Computed values

crystal	space group	case	theory	remark	cleaving energy [J m-2]
γ-InSe	R3m, rhombohedral	sheet, 2 ML	PBE+D3(BJ)	-	0.3
LiBiCl2Br2	Cmmm	sheet, 1 layer	PBEsol+D3(BJ)	-	0.4
S1 Se1 W1	P-3m1, trigonal	sheet, 2 ML	PET-OMat-S+D3(BJ) (machine-learned potential)	-	0.6
Sn2PtS3Se3	Cm	sheet, 1 layer	r²SCAN+rVV10	-	0.3
CdI2-type FeBr2	-	sheet, number of layers: 1	rVV10	-	0.3
Pt1 S2	P-3m1, trigonal	sheet, number of layers: 1	DFT (PBEsol)	doubtful: it includes the strain energy of another functional's geometry	0.1
Mo1 S1 Se1	Pm, monoclinic	sheet, 2 ML	PBE+D3(BJ)	-	0.6
S1 Se1 Sn1	P63mc, hexagonal	sheet, 2 ML	PET-MAD-S 1.6+D3(BJ) (machine-learned potential)	-	0.3
As1 In1 S4	P2/m, monoclinic	sheet, 2 ML	PBE+D3(BJ)	-	0.4
C2As2Te	P-3m1	sheet, 1 layer	r²SCAN+D3(BJ)	-	0.5
Hf1 S1 Se1	P21/m, monoclinic	sheet, 2 ML	PBE+D3(BJ)	-	0.4
Mo1 Se2 Te2 W1	Pmn21, orthorhombic	sheet, 3 ML	PBE+D3(BJ)	-	0.6
S4 Sn1 Zr1	P2/m, monoclinic	sheet, number of layers: 1	PBE+D3(BJ)	-	0.4
H2 Mg2 O3	P-3m1, trigonal	sheet, 3 ML	CHGNet 0.3.0+D3(BJ) (machine-learned potential)	-	0.3
In1 Sb1 Te3	R3m, rhombohedral	sheet, number of layers: 1	PBE+D3(BJ)	-	0.5
ordered Hf0.5Zr0.5S2	C2/m, monoclinic	sheet, 2 ML	optB88-vdW	-	0.5
Hf2 Se6 Zr1	C2/m, monoclinic	sheet, number of layers: 1	PET-MAD-S 1.6+D3(BJ) (machine-learned potential)	-	0.3
3R-WS2	-	sheet, number of layers: 1	PBE+D3(BJ)	-	0.6
ordered InSe0.5S0.5	R3m, rhombohedral	sheet, 2 ML	SevenNet-l3i5+D3(BJ) (machine-learned potential)	-	0.3
1T-SnSe2	P-3m1	sheet, 4 layers	DFT-LDA	-	0.2
TlGaSeTe	R3m	sheet, 4 layers	PBE+D3(BJ)	-	0.5
Ge1 P1 Te2 Ti1	R3m, rhombohedral	sheet, 3 ML	PBE+D3(BJ)	-	0.6
Bi1 Sb1 Se2 Te1	R3m, rhombohedral	sheet, 2 ML	optB88-vdW	-	0.4
ordered GaTe0.5Se0.5	R3m, rhombohedral	sheet, 4 ML	r²SCAN+D3(BJ)	-	0.3
In1 Te1	R3m, rhombohedral	sheet, 3 ML	SevenNet-0+D3(BJ) (machine-learned potential)	-	0.3
2H-TaS2	-	sheet, 2 ML	PBE+D3(BJ)	-	0.5
Bi1 I6 Sb1	R3, rhombohedral	sheet, 2 ML	PET-OMat-S+D3(BJ) (machine-learned potential)	-	0.2
InGaO2	R3m	sheet, 2 layers	DFT-LDA	-	0.4
rhombohedral BiI3	R-3	sheet, 2 layers	PET-OMAD-S+D3(BJ) (machine-learned potential)	-	0.4
ordered In0.25Ga0.75Se	P21/m, monoclinic	sheet, 2 ML	r²SCAN+D3(BJ)	-	0.3
MoWS4	Cm	sheet, 3 layers	PBE+D3(BJ)	-	0.6
In1 S1	P63/mmc, hexagonal	sheet, 2 ML	r²SCAN+D3(BJ)	-	0.3